| crystal | space group | functional | result |
|---|---|---|---|
| C16H23N3O6 | P1, No. 1 | r²SCAN with spin–orbit coupling | valence spin splitting 0.00 meV; conduction spin splitting 0.00 meV |
| Rb2Te3 | Immm | r²SCAN with spin–orbit coupling | valence spin splitting 0.00 meV; valence spin splitting coefficient α 0.00 eV Å; conduction spin splitting 0.00 meV; conduction spin splitting coefficient α 0.00 eV Å |
| Sr5Ag2F12 | C2/m, No. 12 | r²SCAN with spin–orbit coupling | valence spin splitting 0.00 meV; valence spin splitting coefficient α 0.00 eV Å; conduction spin splitting 0.00 meV; conduction spin splitting coefficient α 0.00 eV Å |
| CaC8O4F4·4H2O | P2_1/m, No. 11 | r²SCAN with spin–orbit coupling | valence spin splitting 0.00 meV; valence spin splitting coefficient α 0.00 eV Å; conduction spin splitting 0.00 meV; conduction spin splitting coefficient α 0.00 eV Å |
| Na2Rh2GeS6 | C2/m | r²SCAN with spin–orbit coupling | valence spin splitting 0.00 meV; valence spin splitting coefficient α 0.00 eV Å; conduction spin splitting 0.00 meV; conduction spin splitting coefficient α 0.00 eV Å |
| CsSr2Br5 | Immm, No. 71 | r²SCAN with spin–orbit coupling | valence spin splitting 0.00 meV; valence spin splitting coefficient α 0.00 eV Å; conduction spin splitting 0.00 meV; conduction spin splitting coefficient α 0.00 eV Å |
| BaY2ZnO5 | Pnma, No. 62 | r²SCAN with spin–orbit coupling | valence spin splitting 0.00 meV; valence spin splitting coefficient α 0.00 eV Å; conduction spin splitting 0.00 meV; conduction spin splitting coefficient α 0.00 eV Å |
| ullmannite-type BiIrSe | - | r²SCAN with spin–orbit coupling | valence spin splitting 350 meV; conduction spin splitting 34 meV |
| ZnTiNb2O8 | P2, No. 3 | r²SCAN with spin–orbit coupling | valence spin splitting 1 meV; conduction spin splitting 9 meV; conduction spin splitting coefficient α 0.06 eV Å |
| BaBiO2F | P2_1/m, No. 11 | r²SCAN with spin–orbit coupling | valence spin splitting 0.00 meV; valence spin splitting coefficient α 0.00 eV Å; conduction spin splitting 0.00 meV; conduction spin splitting coefficient α 0.00 eV Å |
| CuCoPtS4 | Imma, No. 74 | r²SCAN with spin–orbit coupling | valence spin splitting 0.00 meV; valence spin splitting coefficient α 0.00 eV Å; conduction spin splitting 0.00 meV; conduction spin splitting coefficient α 0.00 eV Å |
| C15H14BrNO4 | P1, No. 1 | r²SCAN with spin–orbit coupling | valence spin splitting 8 meV; valence spin splitting coefficient α 0.05 eV Å; conduction spin splitting 0.00 meV |
| KIn2AcBr6 | R3 | r²SCAN with spin–orbit coupling | valence spin splitting 20 meV; valence spin splitting coefficient α 0.09 eV Å; conduction spin splitting 68 meV |
| Tl2CaCdCl6 | P4mm | r²SCAN with spin–orbit coupling | valence spin splitting 0.00 meV; conduction spin splitting 7 meV; conduction spin splitting coefficient α 0.21 eV Å |
| Bi4Po2O9Br2 | P4mm, No. 99 | r²SCAN with spin–orbit coupling | valence spin splitting 1 meV; conduction spin splitting 1 meV; conduction spin splitting coefficient α 0.12 eV Å |
| C6H7ClO4S | P2_12_12_1, No. 19 | r²SCAN with spin–orbit coupling | valence spin splitting 0.00 meV; conduction spin splitting 0.00 meV |
| NaBi3O4Br2 | Amm2 | r²SCAN with spin–orbit coupling | valence spin splitting 13 meV; conduction spin splitting 270 meV; conduction spin splitting coefficient α 1.7 eV Å |
| Zn2TeO5 | C2/c, No. 15 | r²SCAN with spin–orbit coupling | valence spin splitting 0.00 meV; valence spin splitting coefficient α 0.00 eV Å; conduction spin splitting 0.00 meV; conduction spin splitting coefficient α 0.00 eV Å |
| TlAg2RhF6 | R-3, No. 148 | r²SCAN with spin–orbit coupling | valence spin splitting 0.00 meV; valence spin splitting coefficient α 0.00 eV Å; conduction spin splitting 0.00 meV; conduction spin splitting coefficient α 0.00 eV Å |
| Cs2CaTe2 | Ibam, No. 72 | r²SCAN with spin–orbit coupling | valence spin splitting 0.00 meV; valence spin splitting coefficient α 0.00 eV Å; conduction spin splitting 0.00 meV; conduction spin splitting coefficient α 0.00 eV Å |
| C2H6BaN8O4 | C2/c, No. 15 | r²SCAN with spin–orbit coupling | valence spin splitting 0.00 meV; valence spin splitting coefficient α 0.00 eV Å; conduction spin splitting 0.00 meV; conduction spin splitting coefficient α 0.00 eV Å |
| K2CdHBr5 | Cmc21 | r²SCAN with spin–orbit coupling | valence spin splitting 0.00 meV; valence spin splitting coefficient α 0.08 eV Å; conduction spin splitting 0.00 meV |
| scandium niobate (ScNbO4) | C2/m, No. 12 | r²SCAN with spin–orbit coupling | valence spin splitting 0.00 meV; valence spin splitting coefficient α 0.00 eV Å; conduction spin splitting 0.00 meV; conduction spin splitting coefficient α 0.00 eV Å |
| NH4PH2Se2 | Cmme | r²SCAN with spin–orbit coupling | valence spin splitting 0.00 meV; valence spin splitting coefficient α 0.00 eV Å; conduction spin splitting 0.00 meV; conduction spin splitting coefficient α 0.00 eV Å |